Simulation summary

## amorphous InGaZnO4 (cooled at 270 K/ps), O atom (bonded to 2 Ga and 1 Zn; 3.63 Å from the defect) at an O vacancy holding one H (charge -1; as H on metal; the missing O was bonded to 2 In, 1 Ga and 1 Zn; nearest metals In at 1.9 Å, Ga at 1.9 Å, Zn at 2.0 Å, In at 2.7 Å and Ga at 3.6 Å)
r2SCAN meta-GGA results
remark: not checked against measurements; a learned potential made the glass; it may ionize in a larger cell; metals trap two of the electrons, and in HSE06 such forms are almost never as stable as charge +1; without the cell's charged background, about 0.2 eV higher per unit of positive charge; with the core hole its sign may differ
O 1s XPS binding energy shift (initial-state approximation) referenced to the mean of all O sites in the defect-free film: 0.13 eV
initial-state O 1s core-level binding energy shift relative to the same atom in the defect-free structure: -0.13 eV